Simulation summary

| compound | symmetry | case | theory | {0001} Wulff area fraction [%] |
|---|---|---|---|---|
| T2-MgAl₂C₂ | P3̄m1, No. 164 | face: (0 0 1) | r²SCAN | 26 |
| Na₃La₂Th | P3̄m1, No. 164 | face: (0 0 1) | r²SCAN | 49 |
| EuGaGeH | P3m1, No. 156 | - | r²SCAN | 13 |
| Na₂ThAs₂ | P3̄m1, No. 164 | face: (0 0 1) | r²SCAN | 50 |
| Eu₂OF₂ | P3̄m1, No. 164 | face: (0 0 1) | r²SCAN | 30 |